DFT results

At the DFT (r2SCAN) level, SnGe3 in P-4m2 shows a shear modulus of 42.9 GPa, a Young's modulus of 104 GPa, a Poisson ratio of 0.21, a density of 5.42 g/cm³, a hydrostatic bulk modulus of 60.9 GPa and a universal anisotropy index of 0.31. According to DFT (r2SCAN), monoclinic K3SmEr2O6 in C2/m (remark: 4f levels left out) has an energy above hull of 5 meV/atom and a density of 6.02 g/cm³. According to r²SCAN+rVV10, Cu2ScTe3 in C2/m has a volume of 24.6 Å³ per atom. At the r²SCAN+rVV10 shifted to the HSE06 gap level, monoclinic C10H6N4O4 in P21/c shows a refractive index at 589 nm (at 34° from c) of 1.70, a refractive index at 589 nm (along b) of 1.93 and a refractive index at 589 nm (at 38° from a) of 2.23.